- monolayer MoS2 with F substituting for S at 1.4 per nm², recoil ejection of Mo from the surface, θ = 0° kick along the outward normal to Mo, 17.59 eV, anchored by 5 Mo-S and 1 Mo-F bonds, 1.58 Å below the highest atom, 1.40 nm² cell, 0 K, single trajectory: r2SCAN molecular dynamics Mo kinetic energy perpendicular to the surface at 9.12 fs 14.07 eV, Mo kinetic energy perpendicular to the surface at 20.53 fs 8.14 eV, Mo kinetic energy perpendicular to the surface at 34.86 fs 6.25 eV, Mo kinetic energy perpendicular to the surface at 47.66 fs 5.93 eV, Mo kinetic energy perpendicular to the surface at 63.47 fs 5.50 eV, Mo kinetic energy perpendicular to the surface at 77.3 fs 4.81 eV